monoclinic HfO2 (-111) surface after fluorination (18.3 × 10¹⁴ F atoms/cm²), Co atom (bonded to 5 C and Co; one of 2 alike) of intact adsorbed dicobalt hexacarbonyl tert-butylacetylene, adsorbed at a surface density of 0.76 × 10¹⁴ per cm²
functional: r2SCAN on r2SCAN+rVV10 geometries
remark: the surface is metastable, as it has a lower form; a bond of the surface opens; less sure, as electrons probably drifted into a level that the hole pulls down
Bader charge of Co (with the core hole, counting its charge): 0.40 e
adsorbate's gain of Bader electrons with the core hole (which overstates the charge transfer): 0.05

Si-doped Zn2SnO4 (P4122), 12.5% Si_Sn, 1.5×10²¹ cm⁻³, periodically repeated neutral dopants, lattice constants fixed at the undoped r2SCAN values, no SOC
functional: r2SCAN meta-GGA
remark: not checked against measurements
dopant scattering potential for electrons (rms matrix element times cell volume, between states 0.81 Å⁻¹ apart and 1.69 eV from the band edge): 39 eV Å³

post-reaction complex for the gas-phase silyl transfer Al(CH3)3 + Si2Cl6 → Al(SiCl3)(CH3)2 + SiCl3CH3, singlet state
functional: r2SCAN-D4//ωB97X-D3(BJ)
remark: not checked against measurements
enthalpy at 298 K relative to the separated reactants: -72.9 kJ/mol

reaction SiH(CH3)3* → SiH(CH3)2* + CH3* on Ir(111) precovered with 1.9 hfac per nm², 1.61 nm² cell, hfac: hexafluoroacetylacetonate
functional: RPBE//rev-vdW-DF2
remark: the barrier may be too high, as the path starts above the reactants' lowest state; further bonds break past the saddle
energy of the transition state relative to the gas-phase reactant: 3.32 eV

short-circuited capacitor of tetragonal P4mm PbZr0.5Ti0.5O3(001) with TiN(001) electrodes, 16 cation planes thick, ending in (Zr,Ti)O2 below and PbO above, ordered alloy, rock-salt TiN strained to fit the film, abrupt single-domain model, polarized away from the top interface
functional: spin-polarized r2SCAN+rVV10 on geometries relaxed without spin
remark: the same calculation in HSE06 missed its lab check; the electrode is strained by up to 5.5%; sensitive to spin; carriers spilled into the film in r2SCAN+rVV10, so barriers and fields reflect a pinned band edge, not the interface; electrons in the film probably pin an interface's barrier
electron barrier (interface that the polarization points away from): 0.02 eV
electron barrier (interface that the polarization points toward): -0.19 eV
hole barrier (interface that the polarization points away from): 2.79 eV
hole barrier (interface that the polarization points toward): 3.00 eV

In-Ga-Zn oxide (amorphous, 10:1:1 metal atomic ratio), O atom (neighbours Zn at 1.99 Å (which has 4 O), In at 2.10 Å (6 O), In at 2.11 Å (6 O), In at 2.21 Å (4 O); 2.76 Å from the defect) at an O vacancy holding one H (charge -1; as H on metal; the missing O was bonded to 4 In; nearest metals In at 2.0 Å, In at 2.0 Å, In at 2.5 Å, In at 2.5 Å and Zn at 3.4 Å)
functional: r2SCAN ΔSCF
remark: not checked against measurements; a learned potential made the glass; it may ionize in a larger cell; metals trap two of the electrons, and in HSE06 such forms are almost never as stable as charge +1; without the cell's charged background, about 0.2 eV higher per unit of positive charge
core-level O 1s binding-energy shift (relative to its element's mean in the defect-free film): -0.07 eV

fluorinated rutile GeO2(110) with 5.6 terminal and 5.6 bridging F per nm², etch step *GeF2 + *O + HF(g) + HF(g) → *GeF2-F + *O-H + HF(g) (HF splitting its H-F bond over GeF2 and O, with a second HF as the proton's relay), r(Ge–O) 1.84, 1.84, 1.86 and 1.86 Å, r(Ge–F) 1.92 and 1.92 Å in the initial state, 1.07 nm² cell
functional: RPBE//r2SCAN+rVV10
remark: not checked against measurements; sensitive to the slab's thickness
co-adsorption energy of both molecules before reaction (negative if bound): -0.26 eV

zinc-blende InP (F-43m), Sc on In's site next to a vacancy of In, in the lowest form on its migration path
functional: r2SCAN meta-GGA
remark: a rival form or path lies close; this method missed its lab check
lowest principal value of the elastic dipole (positive if it expands the crystal) (charge -3, Fermi level at the valence band top): -8.6 eV
middle principal value of the elastic dipole (positive if it expands the crystal) (charge -3, Fermi level at the valence band top): -7.4 eV
highest principal value of the elastic dipole (positive if it expands the crystal) (charge -3, Fermi level at the valence band top): -7.3 eV

bixbyite O3Y2, Si–Zr complex (SiY–ZrY), charge 0, on the Y site with 6 O at 2.25 to 2.33 Å, atom: Si with 3 O at 1.70 to 1.71 Å and 3 Y at 2.91 to 3.02 Å, part of the defect
functional: r2SCAN ΔSCF
remark: such values missed their lab check; the frozen core may make Si's shifts 10 to 20% too large
core-level Si 2p binding-energy shift (relative to Si on Y's site at charge +1): -1.71 eV
initial-state part of the Si 2p shift (relative to Si on Y's site at charge +1): -1.21 eV
final-state (screening) part of the Si 2p shift (relative to Si on Y's site at charge +1): -0.50 eV

h-BN (No. 194), O–O complex (ON–ON), at the measured lattice, charge -1, spin 1/2, about C1 symmetry, nucleus: O with 2 B at 1.37 Å, part of the defect, 2.56 Å from the atom with the most spin
functional: DD-PBE0 on HSE06 geometries
remark: the sign means little, as η is near 1
quadrupole coupling eQVzz/h of ¹⁷O: -5.46 MHz

fluorinated monoclinic HfO2(-111), with 18.3 F per nm², reaction Hf* + 4 F* + CH3CN(g) → Hf vacancy + HfF4(CH3CN)(g) at a top Hf atom (originally bonded to 6 F; already out on the surface, 6.3 Å from its lattice site), in a rebuilt form of the surface, 1.31 nm² cell
functional: RPBE//r2SCAN+rVV10
remark: not checked against measurements; the surface has many rebuilt forms, and lower ones may exist; the surface is metastable, as it has a lower form
overall reaction energy per atom removed: 0.41 eV

In-Ga-Zn oxide (amorphous, 2:1:3 metal atomic ratio), O atom (neighbours Zn at 1.93 Å (which has 4 O), Zn at 2.01 Å (3 O), Ga at 2.02 Å (4 O), Zn at 2.02 Å (4 O); 2.64 Å from the defect) at an O vacancy (charge 0; the missing O was bonded to 2 In, 1 Ga and 1 Zn; nearest metals In at 1.7 Å, Zn at 1.9 Å, Ga at 2.1 Å, In at 2.7 Å and Zn at 3.7 Å)
functional: r2SCAN meta-GGA
remark: not checked against measurements; a learned potential made the glass; with the core hole its sign may differ
initial-state O 1s binding-energy shift (relative to its element's mean in the defect-free film): 0.29 eV
initial-state O 1s binding-energy shift (relative to the same atom without the defect): 0.42 eV